Computed values

At the DFT (r2SCAN) level, PdSbSr (space group #62) shows a volume of 24.9 Å³/atom. At the r2SCAN+rVV10 level, K2PtC2 (space group P-3m1) shows a volume of 23.2 Å³/atom.